compound & space group & case & method & result \\
\hline
Mg2 Mn3 Ni8 Sn3 & Pm$\bar{3}$m, cubic & - & r2SCAN meta-GGA & net magnetic moment μ 0.84 μB per atom \\
Cl4 Cs1 Mn1 & P4/mbm, tetragonal & transition: Néel & r2SCAN linear response, Monte Carlo & AFM transition temperature T_N from linear-response J$_{ij}$ 267 K \\
Co1 F3 O2 Rb4 & P2$_{1}$, monoclinic & - & r2SCAN meta-GGA & net magnetic moment μ 0.00 μB per atom \\
Cu2 Sc1 Si2 & I4/mmm, tetragonal & - & DFT (PBE) & mean atomic volume 14.8 Å3/atom \\